Q: What does DFT-LDA give for MgZn2O3 (space group C2/m, No. 12)?
A: The shortest nearest-neighbor distance is 2.085 Å.

Task: estimate the DFT (PBE) result for GeSiO4 (space group P2_1, No. 4).
Answer: shortest nearest-neighbor distance 1.623 Å

Task: estimate the DFT (PBEsol) result for HfZrMo2C4 (space group C2/m, No. 12).
Answer: shortest nearest-neighbor distance 2.181 Å

Task: estimate the DFT (PBEsol) result for GeSi2N4 (space group P2_1/m, No. 11).
Answer: shortest nearest-neighbor distance 1.732 Å

Q: What does DFT (PBE) give for Rh2Cu3Al5 (space group Cm, No. 8)?
A: The shortest nearest-neighbor distance is 2.454 Å.

Task: estimate the DFT (PBE) result for Ge2STe (space group Cm, No. 8).
Answer: shortest nearest-neighbor distance 2.493 Å

Q: What does DFT (PBE) give for Ti2NbN3 (space group C2/m, No. 12)?
A: The shortest nearest-neighbor distance is 2.083 Å.

Task: estimate the DFT (PBE) result for Cd3Zn2S2Se3 (space group Cm).
Answer: shortest nearest-neighbor distance 2.361 Å

Q: What does DFT (PBEsol) give for InGaAl2S6 (space group Cm)?
A: The shortest nearest-neighbor distance is 2.250 Å.

Q: What does DFT (PBEsol) give for Cd5HgSe3Te3 (space group Cm, No. 8)?
A: The shortest nearest-neighbor distance is 2.623 Å.

Task: estimate the DFT (PBEsol) result for Sn4Ge3 (space group C2/m, No. 12).
Answer: shortest nearest-neighbor distance 2.809 Å

Task: estimate the DFT (PBEsol) result for PdNi5 (space group P2/m, No. 10).
Answer: shortest nearest-neighbor distance 2.420 Å

Task: estimate the DFT (PBEsol) result for BaNCSCl (space group P2_1/m, No. 11).
Answer: shortest nearest-neighbor distance 1.185 Å

Q: What does DFT (PBEsol) give for β-Zn2V2O7?
A: The shortest nearest-neighbor distance is 1.701 Å.

Q: What does DFT (PBEsol) give for MgCdZn2Te4 (space group Cm, No. 8)?
A: The shortest nearest-neighbor distance is 2.628 Å.

Task: estimate the DFT (PBEsol) result for HfTiO4 (space group P2/c, No. 13).
Answer: shortest nearest-neighbor distance 1.917 Å